At the RPBE level, Au diffusing along the Σ11 (113)[11̄0] STGB of fcc Rh (remark: the same calculation in r2SCAN missed its lab check) shows a segregation energy relative to the most stable site in bulk Rh (negative = favourable) of -0.30 eV.